First-principles data

Crystal	Symmetry	System	Functional	Remark	Isotropic component of the aluminum-27 hyperfine interaction [MHz]	²⁷Al anisotropic hyperfine constant b (A∥ = a + 2b) [MHz]
wurtzite AlN	P63mc	C on N's site next to Zr on Al's site, charge +1, spin 1/2, about C3v symmetry, nucleus: Al with 4 N at 1.89 to 1.90 Å, 2.87 Å from the atom with the most spin	PBEsol on HSE06 geometries	the isotropic part lacks core polarization	11.3	0.48
alpha-Al2O3	R-3c	hafnium–zinc complex (Hf_Al–Zn_Al), charge +1, spin 1/2, about C1 symmetry, nucleus: Al with 6 O at 1.83 to 1.99 Å, 1.95 Å from the atom with the most spin	hybrid DFT (HSE06)	HSE06, which gave the structure, may spread the hole too far; the isotropic part lacks core polarization	-13.5	0.72